Calculated properties

[r2SCAN] LaSF (P63/mmc): electron DOS effective mass = 0.51 mₑ, 300 K effective density of conduction-band states NC = 9.2e+18 cm⁻³, energy separation to the next conduction band = 1.23 eV, effective mass of holes = 0.64 mₑ, density-of-states mass md* for holes = 0.70 mₑ, effective valence band density of states (300 K) = 1.5e+19 cm⁻³
[r2SCAN+rVV10] potassium thallium cadmium chloride (KTlCdCl6) (P312, trigonal): electron DOS effective mass = 0.89 mₑ, 300 K effective density of conduction-band states NC = 2.1e+19 cm⁻³, energy separation to the next conduction band = 2.50 eV, effective mass of holes = 8.0 mₑ, density-of-states mass md* for holes = 20 mₑ, effective valence band density of states (300 K) = 2.3e+21 cm⁻³
[r2SCAN+rVV10] BiCa4SbO (I4mm, tetragonal): electron DOS effective mass = 0.33 mₑ, 300 K effective density of conduction-band states NC = 4.7e+18 cm⁻³, energy separation to the next conduction band = 0.40 eV, effective mass of holes = 0.36 mₑ, density-of-states mass md* for holes = 0.71 mₑ, effective valence band density of states (300 K) = 1.5e+19 cm⁻³
[r2SCAN] Mg7Si2O8(OH)6 (P63): electron DOS effective mass = 0.43 mₑ, 300 K effective density of conduction-band states NC = 7e+18 cm⁻³, energy separation to the next conduction band = 1.65 eV, effective mass of holes = 17 mₑ, density-of-states mass md* for holes = 21 mₑ, effective valence band density of states (300 K) = 2.4e+21 cm⁻³